| Compound | Symmetry | System | Method | Remark | Result |
|---|---|---|---|---|---|
| Rb3Cu2Ge2Cl13 | Cm | - | r2SCAN+rVV10 | - | mass density 3.32 g/cm^3; E$_{compound}$ − E$_{competing}$ phases 40 meV per atom; energy of cohesion 3.18 eV per atom |
| hexagonal chromium diiodide (CrI$_2$) | P6$_3$/mcm | - | r2SCAN+rVV10 | - | magnetic moment 1.33 Bohr magnetons per atom |
| YPtZn2 | Cmcm | - | the RPA on formation and cohesion (on PBEsol's orbitals) | - | RPA energy of formation ΔE$_f$ -0.75 eV per atom |
| cubic MoCuTl$_2$F$_6$ | Fm-3m | - | r2SCAN+U | - | mass density 7.26 g/cm^3; E$_{compound}$ − E$_{competing}$ phases 85 meV per atom |
| tetragonal Be$_5$Si$_2$B$_4$ | P-42m | - | a learned potential, which relaxed it where DFT didn't | - | MLIP-relaxed volume 9.16 Å^3/atom; formation energy ΔE$_f$ predicted by a machine-learned interatomic potential (MLIP) for its own relaxed structure 0.094 eV per atom; energy above the hull after geometry optimization with a machine-learning force field alone 158 meV per atom |
| tetragonal FeSr$_3$O$_5$ | P4/mmm | - | DFT (r2SCAN) | the magnetic order is undecided | maximum atomic magnetic moment μ$_{max}$ 3.08 μB; saturation magnetization 0.35 T; spin polarization ratio at the Fermi energy (absolute value) 39 %; E(lowest non-FM order) − E(FM) 4 meV per magnetic atom |
| tetragonal TiNa$_2$N$_2$ | P4/nmm | - | DFT (r2SCAN) | - | mass density 3.31 g/cm^3; energy of cohesion 4.15 eV per atom |
| B2CN2 | Pm | - | r2SCAN+rVV10 | - | mean atomic volume 8.8 Å^3/atom |
| tetragonal Be$_2$Ta$_2$Ti | P4/mbm | no spin | DFT (r2SCAN) | - | mean atomic volume 13.9 Å^3/atom |
| tetragonal AgTeI | P4$_1$22 | - | r2SCAN+rVV10 | - | magnetic moment 0.00 Bohr magnetons per atom |
| tetragonal FeI$_2$F | P4$_2$/mmc | - | r2SCAN+rVV10 | - | maximum atomic magnetic moment μ$_{max}$ 3.64 μB; saturation magnetization 0.00 T; E(lowest non-FM order) − E(FM) -42 meV per magnetic atom |
| rhombohedral MoMn$_3$Ba$_4$O$_{12}$ | R3m | - | r2SCAN+U | the magnetic order is undecided | magnetic moment 0.25 Bohr magnetons per atom |
| trigonal PaSr$_2$N$_2$ | P-3m1 | - | PBEsol with the coupling to phonons | - | Sommerfeld constant γ 12.89 mJ/(mol K²) |
| Na3Cu2Te3 | C2/m | - | r2SCAN+rVV10 | - | magnetic moment 0.00 Bohr magnetons per atom |
| orthorhombic VTiO$_4$ | Pca2$_1$ | - | DFT (r2SCAN) | the magnetic order is undecided | maximum atomic magnetic moment μ$_{max}$ 0.87 μB; saturation magnetization 0.22 T; spin polarization ratio at the Fermi energy (absolute value) 100 %; E(lowest non-FM order) − E(FM) 0.0 meV per magnetic atom |
| orthorhombic Ga$_2$SrGe$_4$ | Cmc2$_1$ | - | DFT (r2SCAN) | - | formation enthalpy -0.31 eV per atom |